DFT results

PBEsol run on SnSi2 in Imm2, +3.38% [010]/[001] shear strain finished: theoretical lowest direct band-gap energy E_dir = 0.593 eV
PBE+U run on MgGd2Pd2 in P4/mbm finished: magnetic moment = 2.98 Bohr magnetons per atom
PBE run on CrMg2O4 in I4/mmm, same cell size and shape as Cd2CrO4 finished: magnetic moment = 0.28 Bohr magnetons per atom
PBE run on Ga3P2As in Cc, -1% biaxial strain in the (001) plane finished: V/N = 21.8 Å³/atom
PBE0 run on Al2PAs in R3m finished: theoretical lowest direct band-gap energy E_dir = 3.697 eV
rVV10 run on WNbS2Te2 in P3m1, -2% uniaxial strain along [11-20] finished: density of states at the Fermi energy = 0.856 states/eV per atom, strain-induced change in total energy = 3.841 meV per atom, tension-positive uniaxial stress = -2.667 GPa
MACE-MPA-0 (machine-learned potential) run on VTi3O8 in C2/m (remark: without LO-TO splitting) finished: highest Γ-point phonon frequency = 740 cm⁻¹
MACE-MPA-0 (machine-learned potential) run on GaIn3Se4 in I-42m, same cell size and shape as In3GaTe4 (remark: without LO-TO splitting) finished: highest Γ-point phonon frequency = 217 cm⁻¹